According to N12, tetragonal Pd11NiTa2Ca2 (space group I4/mmm, #139) has a formation energy of -0.46 eV per atom.

According to PBEsol, orthorhombic Pd3PtMg2 (space group Cmmm, #65) has a formation energy of -0.57 eV per atom.

At the LDA level, MgAgInSe2S (space group Cm) (remark: doubtful: it includes the strain energy of another functional's geometry) shows a formation energy of -0.67 eV per atom.

At the LDA level, Os2O2BrCl3 (space group C2) shows a formation energy of -1.13 eV per atom.